DFT results

At the r2SCAN+U level, Ba₇Fe₂O₁₀ in I4/mmm, no. 139 shows a mass per unit volume of 5.96 g/cc and an E_compound − E_competing phases of 3 meV/atom.
At the PBE level, Sm₃Bi₂Te₃ in P6₃/mcm, no. 193 shows a mass per unit volume of 8.24 g/cc, an E_compound − E_competing phases of 136 meV/atom and a DOS at the Fermi level of 0.94 per eV per atom.
According to r²SCAN, CrMnBe₄ in F4̄3m, no. 216 has a mass per unit volume of 4.32 g/cc, a cohesive energy per atom of 3.85 eV per atom and a DOS at the Fermi level of 0.63 per eV per atom.
According to r²SCAN, CsCl-type ScCu has a mass per unit volume of 5.32 g/cc, an E_compound − E_competing phases of -44 meV/atom, a cohesive energy per atom of 4.23 eV per atom and a DOS at the Fermi level of 0.62 per eV per atom.
According to r2SCAN+rVV10, MgCN2 in R-3m has a mass per unit volume of 2.48 g/cc, an E_compound − E_competing phases of -324 meV/atom and a cohesive energy per atom of 5.57 eV per atom.
According to r²SCAN, H2SiO2 in Im-3 has a mass per unit volume of 1.73 g/cc, an E_compound − E_competing phases of 10 meV/atom and a cohesive energy per atom of 4.81 eV per atom.
According to r2SCAN+rVV10, ζ-Ta₄C₃ has a mass per unit volume of 14.77 g/cc, an E_compound − E_competing phases of -3 meV/atom, a cohesive energy per atom of 8.81 eV per atom and a DOS at the Fermi level of 0.20 per eV per atom.
At the r2SCAN+U level, 4H-Ba₀.₅Sr₀.₅MnO₃ shows a mass per unit volume of 5.84 g/cc.
At the r²SCAN level, Si₂O(SO₄)₃ in Ia3̄, no. 206 shows a mass per unit volume of 2.04 g/cc and a cohesive energy per atom of 4.81 eV per atom.
According to r²SCAN, KPt₂Ge₂ in I4/mmm, no. 139 has a mass per unit volume of 8.46 g/cc, a cohesive energy per atom of 4.47 eV per atom and a DOS at the Fermi level of 0.59 per eV per atom.
According to r²SCAN, Li₃BiO₃ in R3̄, no. 148 has a mass per unit volume of 5.08 g/cc, an E_compound − E_competing phases of 42 meV/atom and a cohesive energy per atom of 3.97 eV per atom.
According to r²SCAN, ordered K₀.₄Na₁.₆O in I4/m, no. 87 has a mass per unit volume of 2.46 g/cc, an E_compound − E_competing phases of 38 meV/atom and a cohesive energy per atom of 2.92 eV per atom.